Simulation summary

Crystal & Symmetry & Theory & Theoretical minimum direct energy gap [eV] \\
\hline
SnSi$_2$C$_3$ & P3m1 & revTPSS & 2.184 \\